crystal	symmetry	method	volume [Å³ per atom]
AsLaZr	P4/nmm, #129	r2SCAN+rVV10	24.8
FeLiPt<sub>6</sub>	Fm-3m, #225	DFT-r2SCAN	14.4
Li<sub>2</sub>Mg<sub>3</sub>Si<sub>2</sub>	R3m, #160	DFT-r2SCAN	18.3
Zr3PdPt2Zn3	P-62m	DFT-r2SCAN	17.3
Ba3Ag9In2	Immm	DFT-r2SCAN	25.0
Cr8Fe	I4/mmm	DFT-r2SCAN	12.7
IrLa<sub>2</sub>Pd	P2<sub>1</sub>/m, #11	DFT-r2SCAN	24.8
Cl<sub>6</sub>Cs<sub>4</sub>Sr	R-3c, #167	r2SCAN+rVV10	37.2
Ba<sub>2</sub>O<sub>6</sub>PbPu	Fm-3m, #225	DFT-r2SCAN	16.4
TlSbCl6	C2/c	r2SCAN+rVV10	26.5
SrPd4Sn12	Im-3	DFT-r2SCAN	25.1
Ba4SeCl6	Imm2	r2SCAN+rVV10	30.4